DFT results

Mn2PtSb6 in P-31m, Mössbauer signal from 121Sb nuclei; DFT (r2SCAN); δIS (Sb, rel. to InSb) -0.79 mm/s; nuclear quadrupole coupling constant of antimony -7.48 mm/s; antimony electric field gradient (Vzz) 17.1 ×10²¹ V/m²; asymmetry parameter η of the Sb EFG tensor 0.83
Y5Au2Bi in I4/mcm; DFT (r2SCAN); theoretical electronic band gap Eg with SOC included 0.00 eV
AgTaO3 in Pnma; r2SCAN shifted to the HSE06 gap; direct-transition absorption onset at α = 1 × 10⁴ cm⁻¹ 3.40 eV; theoretical blueshift of the absorption onset from the bandgap 0.01 eV; direct-transition absorption onset at α = 10 × 10⁴ cm⁻¹ 3.71 eV; absorption coefficient at 589 nm from direct transitions 0.00 per μm; ideal PCE at 0.5 μm absorber thickness (direct transitions only) 1.7 %
Zr3Ti4As4 in Immm; DFT (r2SCAN); average Bader volume of Zr 16.4 Å3; average Bader volume of Ti 12.6 Å3; average Bader volume of As 24.0 Å3